DFT results

## NaMnSn2F11 (C2/m)
r2SCAN meta-GGA results
total magnetic moment per atom: 0.33 Bohr magnetons per atom